Calculated properties

| formula | symmetry | functional | shear modulus [GPa] | Young's modulus [GPa] |
|---|---|---|---|---|
| LiY<sub>3</sub>ZnAs<sub>4</sub> | #160 | r²SCAN+rVV10 | 54 | 132 |
| Li<sub>3</sub>NiIr<sub>5</sub>Zn | #1 | r²SCAN | 77 | 203 |
| TlBa<sub>3</sub>Cu<sub>8</sub>Te<sub>2</sub>Se<sub>6</sub> | #123 | r²SCAN | 17 | 47 |
| NaCl-type AlP | - | r²SCAN | 59 | 151 |
| CrVO4-type FeVO<sub>4</sub> | - | r²SCAN+U | 57 | 143 |
| Y<sub>5</sub>Pt<sub>4</sub>AuSnSb<sub>4</sub> | #82 | r²SCAN | 49.2 | 127 |
| Nb<sub>5</sub>MoInSn | #25 | r²SCAN | 40 | 110 |
| VO(OH) | #160 | r²SCAN+rVV10 | 37 | 100 |